DFT results

[transition-state theory on r2SCAN+rVV10] (101) face of α-cristobalite (SiO₂) bearing 4.9 single silanols (≡Si–OH) per square nanometre, reaction O-GaEt2* + H2O2 → O-GaEt(OOH)* + C2H6 (co-reactant's ligand exchange; following O-H* + GaEt3 → O-GaEt2* + C2H6; the grafted Ga is bonded to one O and one OH of the surface), 1.63 nm² cell (remark: this method missed its lab check on barriers): log10 of the first-order rate constant in s⁻¹ for barrier crossing from the adsorbed state at 100 °C = 0.7, log10 of the first-order rate constant in s⁻¹ for barrier crossing from the adsorbed state at 200 °C = 3.1, log10 of the first-order rate constant in s⁻¹ for barrier crossing from the adsorbed state at 300 °C = 4.7, log10 of the first-order rate constant in s⁻¹ for barrier crossing from the adsorbed state at 400 °C = 5.9